triclinic C$_{7}$H$_{17}$NO$_{7}$S (P-1) by r2SCAN+rVV10 → modulus of the sulfur nuclear quadrupole coupling e²Qq/h 3.83 MHz, highest pure quadrupole resonance frequency of sulfur 2.21 MHz
TaOF3 (Cmcm) by r2SCAN+rVV10 → modulus of the oxygen nuclear quadrupole coupling e²Qq/h 1.60 MHz, highest pure quadrupole resonance frequency of oxygen 0.463 MHz
orthorhombic SrGaH$_{5}$ (Pnma) by r²SCAN → modulus of the gallium nuclear quadrupole coupling e²Qq/h 4.02 MHz, highest pure quadrupole resonance frequency of gallium 2.06 MHz
SrRuRhGe2 (I-4m2) by r²SCAN → modulus of the germanium nuclear quadrupole coupling e²Qq/h 38.4 MHz, highest pure quadrupole resonance frequency of germanium 6.27 MHz
tetragonal Ta$_{2}$Pd$_{9}$Zn (P4/mmm) by r²SCAN → modulus of the zinc nuclear quadrupole coupling e²Qq/h 2.08 MHz, highest pure quadrupole resonance frequency of zinc 0.624 MHz
La2MgGaSe5 (Cmc21) by r2SCAN+rVV10 → modulus of the gallium nuclear quadrupole coupling e²Qq/h 21.8 MHz, highest pure quadrupole resonance frequency of gallium 11.2 MHz
tetragonal LaPdPtGe$_{2}$ (P4/nmm) by r²SCAN → modulus of the palladium nuclear quadrupole coupling e²Qq/h 43.5 MHz, highest pure quadrupole resonance frequency of palladium 13.0 MHz
hexagonal Hf$_{2}$Cr$_{3}$Si (P6$_{3}$/mmc) by r²SCAN → modulus of the chromium nuclear quadrupole coupling e²Qq/h 17.0 MHz, highest pure quadrupole resonance frequency of chromium 9.14 MHz, V$_{zz}$(Si) -2.55 ×10²¹ V/m², EFG asymmetry parameter η at the Si site 0.01